{"compound": "Cd3(BO3)2", "space_group": "Pnnm", "system": "(011) surface, ending in O over CdO, from the bulk band edges", "method": "r²SCAN", "electron affinity [eV]": 3.7}
{"compound": "chalcopyrite AgGaS2 (101) surface", "system": "terminated by S over Ga, from the bulk band edges", "method": "HSE", "electron affinity [eV]": 4.3}
{"compound": "monoclinic Li4Sr3Si2N6 (11-1) surface", "space_group": "C2/m, No. 12", "system": "terminated by Li over LiSrN, from the bulk band edges", "method": "r²SCAN", "electron affinity [eV]": 0.0}
{"compound": "hexagonal Cs3W2Cl9 (0001) surface", "space_group": "P63/mmc, No. 194", "system": "terminated by Cs over 3 Cl, from the bulk band edges", "method": "HSE", "electron affinity [eV]": 2.1}